Computed values

formula & method & remark & adsorption energy relative to the free atom (negative = bound) [eV] \\
\hline
isolated Ni adatom on 2 ML of pseudomorphic Ni on Cu(100) & r²SCAN+rVV10 & this method missed its lab check on metal adatoms; the added element's arrangement is assumed & -4.205 \\
a single Ru adatom on two layers of pseudomorphic Ag on W(110) & DFT (PBEsol) & the same calculation in r2SCAN+rVV10 missed its lab check on metal adatoms; the adatom is partly embedded, or the surface buckles under it; probably depends on the cell's size; the added element's arrangement is assumed & -3.396 \\
single Mo adatom on Ta(110) with Mg in a quarter of its top layer & DFT (PBEsol) & the same calculation in r2SCAN+rVV10 missed its lab check on metal adatoms; the adatom is metastable, as it's lower once it enters or rearranges the surface; the added element's arrangement is assumed & -5.719 \\
single rhodium adatom on two pseudomorphic layers of Ru on Rh(111) & r²SCAN+rVV10 & this method missed its lab check on metal adatoms; the slab's magnetism may be an artefact; the added element's arrangement is assumed & -4.919 \\
single copper atom on the (111) face of palladium & r²SCAN+rVV10 & this method missed its lab check on metal adatoms; the slab's magnetism may be an artefact & -3.349 \\
a single Rh adatom on bare GaN(10-10) & r²SCAN+rVV10 & this method missed its lab check on metal adatoms & -3.145 \\
lone Ru adatom on an Mn-doped Ru(0001) surface (1/4 of top-layer sites substituted) & r²SCAN+rVV10 & this method missed its lab check on metal adatoms; the added element's arrangement is assumed & -5.447 \\
single germanium atom on the (111) face of iridium & RPBE & not checked against measurements & -4.532 \\
lone tungsten adatom on a pseudomorphic Nb monolayer film on Mo(110) & DFT (PBEsol) & the same calculation in r2SCAN+rVV10 missed its lab check on metal adatoms; the added element's arrangement is assumed & -6.237 \\
Ru_1 on clean TiC(100) & r²SCAN+rVV10 & this method missed its lab check on metal adatoms & -4.234 \\
Ta_1 on clean TiN(100) & r²SCAN+rVV10 & this method missed its lab check on metal adatoms; the program warned about an electronic state & -4.179 \\
single Cu adatom on Co(0001) with Ir in a quarter of its top layer & r²SCAN+rVV10 & this method missed its lab check on metal adatoms; the added element's arrangement is assumed & -3.357 \\
a single Ru adatom on bare β-Si3N4(0001) & HSE06+D3(BJ)//r²SCAN+rVV10 & the same calculation in r2SCAN+rVV10 missed its lab check on metal adatoms; the surface is metastable, as it has a lower form & -5.102 \\
a single Pt adatom on Pt(110) & DFT (PBEsol) & the same calculation in r2SCAN+rVV10 missed its lab check on metal adatoms & -6.182 \\
a single Al adatom on Al(111) with Co in a quarter of its top layer & DFT (PBEsol) & the same calculation in r2SCAN+rVV10 missed its lab check on metal adatoms; the adatom is partly embedded, or the surface buckles under it; the clean slab's structure differs between functionals; the added element's arrangement is assumed & -4.555 \\